First-principles data

crystal & method & remark & E_a for hopping along the fast-diffusion direction [eV] & energy barrier for the exchange mechanism with a surface atom [eV] \\
\hline
lone Co adatom on the Mn-alloyed Cu(100) surface, with Mn in 25% of top-layer sites & RPBE & not checked against measurements; the added element's arrangement is assumed & 0.619 & 0.725 \\